DFT results

Within r²SCAN, Cu3Fe4O12Th (space group #204) is found to have a mass per unit volume of 6.92 g/cm3, an energy above the convex hull of competing phases of 24 meV per atom, a cohesive energy per atom of 5.20 eV per atom and a density of states at the Fermi energy of 0.15 per eV per atom.